Ti3Ru2Al3 (#25), uniaxial [100] strain of +0.8% by PBEsol => density of states within about 0.2 eV of the Fermi level 0.843 states/eV per atom, spin polarisation near the Fermi level -3.12 %, largest spin moment on one atom 0.183 μB
Pb3C2Ge (#156) by WC => density of states within about 0.2 eV of the Fermi level 0.242 states/eV per atom
ZrPt2NiSi4 (#6), uniaxial [001] strain of +2.4% by LDA => density of states within about 0.2 eV of the Fermi level 0.557 states/eV per atom
WRuIrCo (#47), uniaxial [100] strain of -1.5% by revPBE => density of states within about 0.2 eV of the Fermi level 0.513 states/eV per atom, mean Fermi velocity 4.735 10⁵ m/s
MnCuZn2 (#123) by PBE => density of states within about 0.2 eV of the Fermi level 0.499 states/eV per atom, mean Fermi velocity 5.252 10⁵ m/s, spin polarisation near the Fermi level -33.39 %, largest spin moment on one atom 2.833 μB
GaPb (#166) by r²SCAN => density of states within about 0.2 eV of the Fermi level 0.434 states/eV per atom, mean Fermi velocity 12.65 10⁵ m/s
GeSi5C2 (#160), ε_biax = +2% in the (0001) plane by r²SCAN => density of states within about 0.2 eV of the Fermi level 0.185 states/eV per atom
WMoCo2Al4 (#25) by PBE (remark: not the ground state) => density of states within about 0.2 eV of the Fermi level 0.795 states/eV per atom, spin polarisation near the Fermi level 6.06 %, largest spin moment on one atom 1.009 μB
HfTe2 (#164) by PBE+D3(BJ) => density of states within about 0.2 eV of the Fermi level 0.301 states/eV per atom, mean Fermi velocity 5.071 10⁵ m/s
ZrTiPt2Si4 (#6), ε_biax = -0.75% in the (010) plane by PBE => density of states within about 0.2 eV of the Fermi level 0.361 states/eV per atom, energy relative to the unstrained cell 1.184 meV/atom, mean in-plane stress, positive in tension -1.472 GPa
In2B3P5 (#44) by PBE+D3 => density of states within about 0.2 eV of the Fermi level 0.024 states/eV per atom
LiTl3Ga3Bi (#99) by PBEsol (remark: doubtful) => density of states within about 0.2 eV of the Fermi level 0.258 states/eV per atom